Within LAK on r²SCAN geometries, an H atom (neighbours Ga at 1.62 Å (which has 3 O), Zn at 1.81 Å (3 O); nearest O at 2.68 and 2.83 Å) at an O vacancy holding one H (charge 0; as H on metal; the missing O was bonded to 2 Ga and 1 Zn; nearest metals Zn at 1.8 Å, Ga at 2.0 Å, Ga at 2.8 Å, Ga at 3.7 Å and Ga at 4.0 Å) in reduced-density amorphous InGaZnO4 (ρ = 5.24 g cm⁻³) (remark: not checked against measurements; a learned potential made the glass; this form is never the stable one in HSE06) is found to have a ¹H isotropic hyperfine parameter a of 6.7 MHz, a smallest-magnitude eigenvalue of the ¹H hyperfine matrix of 5.7 MHz, a principal value of A(¹H) with the second-largest magnitude of 5.9 MHz and a principal ¹H hyperfine coupling constant of greatest magnitude of 8.5 MHz.